First-principles data

ordered MgSe$_{0.25}$Te$_{0.75}$ in Pmm2, #25 / PET-OMAD-S+D3(BJ) (machine-learned potential) / formation energy -0.85 eV per atom
NbPbCaKO$_6$ in F$\bar{4}$3m, #216 / PBEsol / formation energy -2.07 eV per atom
HgPbO$_2$ in Pmma, #51 / r2SCAN+rVV10 (remark: doubtful: it includes the strain energy of another functional's geometry) / formation energy -0.76 eV per atom
ordered W$_{0.25}$Mo$_{0.75}$N in P2/m, #10 / PET-OMAD-S (machine-learned potential) / formation energy -0.57 eV per atom
In$_6$Fe$_6$Er in Immm, #71 / PBE / formation energy -0.01 eV per atom
ZrSnPb$_2$O$_6$ in P4/mmm, #123 / r2SCAN / formation energy -2.11 eV per atom
ordered In$_{0.75}$Al$_{0.25}$As in Cm, #8, Cm order with 46% unlike pairs / LDA / formation energy -0.26 eV per atom
InSb$_3$Se$_3$Te$_3$ in R3m, #160 / rev-vdW-DF2 / formation energy -0.25 eV per atom